{"formula": "fluorinated monoclinic HfO2(-111), with 18.3 F per nm², after adding 3.1 HF per nm²", "case": "one impact of a neutral 25 eV Ar atom, incident along the normal, aimed at a point 0.1 Å from the highest Hf atom, on a line that passes 0.82 Å from F 1.7 Å above the top and 0.10 Å from Hf at the top, slab at 0 K, depths below the host's highest atom, negative above it", "xc": "r2SCAN molecular dynamics", "remark": "the total energy wasn't well conserved; one trajectory, not a mean", "kinetic energy (KE) of the bombarding particle after 53 fs [eV]": 5.11, "kinetic energy (KE) of the bombarding particle after 64.9 fs [eV]": 5.55, "kinetic energy (KE) of the bombarding particle after 76.9 fs [eV]": 5.58, "kinetic energy (KE) of the bombarding particle after 88.9 fs [eV]": 5.54}